| Compound | Symmetry | System | Functional | Remark | Result | experiment |
|---|---|---|---|---|---|---|
| Fe₃V | Pm3̄m, #221 | - | r2SCAN | doubtful | lattice parameter a 3.632 Å; mass density 7.571 g/cc; mean nearest-neighbour distance 2.568 Å; shortest bond length from V to its first coordination sphere 2.568 Å; longest V–X distance (X = first-shell neighbor) 2.568 Å | - |
| CdMg₂O₄Zn | P4̄m2, #115 | uniaxially strained by -0.5% along [001] | r2SCAN | - | lattice parameter a 3.314 Å; c-axis lattice parameter 9.325 Å; mass density 4.708 g/cc; mean nearest-neighbour distance 2.001 Å; shortest bond length from O to its first coordination sphere 1.973 Å; longest O–X distance (X = first-shell neighbor) 2.187 Å | - |
| AuSb₂Sn | Cmmm, #65 | - | PBEsol | - | lattice parameter a 5.882 Å; b lattice parameter 8.257 Å; c-axis lattice parameter 4.154 Å; mass density 9.205 g/cc; mean nearest-neighbour distance 2.810 Å | - |
| AsIn₆P₄Sb | Cm, #8 | - | r2SCAN | - | lattice parameter a 22.21 Å; b lattice parameter 4.276 Å; c-axis lattice parameter 7.410 Å; mass density 5.050 g/cc; mean nearest-neighbour distance 2.585 Å; cell angle beta (conventional cell) 109.4 degrees | - |
| GeO₆Se₂ | P2₁/c, #14 | +1% biaxial strain parallel to (100) | r2SCAN | - | lattice parameter a 5.065 Å; b lattice parameter 6.948 Å; c-axis lattice parameter 8.919 Å; mass density 4.188 g/cc; mean nearest-neighbour distance 1.735 Å; shortest bond length from O to its first coordination sphere 1.710 Å | unstrained GeO6Se2 (α, monoclinic, P21/c): density = 4.336 g/cm³ (single crystal, X-ray density from lattice parameters) |
| In7As3Sb4 | R3m | - | r2SCAN | - | lattice parameter a 4.503 Å; c-axis lattice parameter 77.22 Å; mass density 5.567 g/cc; mean nearest-neighbour distance 2.728 Å | - |
| cuprite red copper oxide | - | - | HSE06 | - | lattice parameter a 4.281 Å; mass density 6.055 g/cc; mean nearest-neighbour distance 1.854 Å; shortest bond length from Cu to its first coordination sphere 1.854 Å; longest Cu–X distance (X = first-shell neighbor) 1.854 Å | a = 4.27 Å (cuprite, 299 K), density = 6 g/cm³ (cubic, 298 K) |
| TlSe-type In₀.₅Ga₀.₅Te | - | at 2 gigapascals | r2SCAN | - | lattice parameter a 8.293 Å; c-axis lattice parameter 6.694 Å; mass density 6.345 g/cc; mean nearest-neighbour distance 2.816 Å; shortest bond length from In to its first coordination sphere 3.347 Å; longest In–X distance (X = first-shell neighbor) 3.492 Å | - |